Simulation summary

| compound | case | functional | remark | binding energy (positive if bound) relative to 2 separate atoms of interstitial H 4.2 Å into the amorphous HfO2 (Fermi level at mid-gap of Si) [eV] | binding energy (positive if bound) relative to 2 separate atoms of interstitial H 4.2 Å into the amorphous HfO2 (Fermi level at the CBM of Si) [eV] |
|---|---|---|---|---|---|
| O vacancy with added 2 H near the interface of La-doped HfO2/SiO2 on Si(001) | 0.2 Å into amorphous HfO2 from interface 2, the first SiO2/HfO2 interface | DFT-HSE06 | one site in one model; includes a wider rearrangement of the stack; a lower structure may be missing; not checked against measurements | -0.27 | -1.08 |